Simulation summary

In3AlAs4 in P-43m, Ni on In's site, an ordered alloy by r²SCAN+rVV10 with HSE06 band edges (remark: such peaks were too low in GaN; this method missed its lab check on levels) → PL peak position for radiative electron capture by the 0 charge state 0.38 eV